DFT results

Formula; Symmetry; Case; Functional; Cell volume per atom [Å^3/atom]
ruthenium cobalt nickel germanide (RuCoNiGe6); No. 156; -; DFT (PBE); 16.4
ordered Pt2Ge1.5Si1.5; No. 187; uniaxially strained by +2% along [11-20]; DFT (r2SCAN); 16.9